{"compound": "ScCu2N2Cl", "space_group": "P-6m2", "method": "PET-MAD-S 1.6 (machine-learned potential)", "ΔEf [eV/atom]": -0.44}
{"compound": "Hf5ZrAl2N2", "space_group": "Cm", "method": "DFT (PBEsol)", "a-axis length [Å]": 11.32, "lattice parameter b [Å]": 3.297, "lattice parameter c [Å]": 8.823}